formula & system & functional & remark & d-band centre of the outermost atomic layer, referenced to the Fermi energy [eV] \\
\hline
pseudomorphic Pt on bare cubic TaN(100) & 1 monolayer & r2SCAN+rVV10 & depends on the slab's thickness, as the crystal is unstable; includes a change of the substrate itself; a soft, vacancy-free slab, unlike the real crystal & -2.42 \\